First-principles data

When Se on the O site in monoclinic hafnia [P2₁/c] (on the O site with 3 Hf neighbours at a mean 2.08 Å, net spin 0 μB at charge 0 and 1 μB at charge -1) is calculated with DFT (r2SCAN) (remark: one charge would lose its carrier to a band; the host also self-traps holes; such values missed their lab check), the free-to-bound emission linewidth at 0 K (hole capture in charge state -1) is 0.48 eV.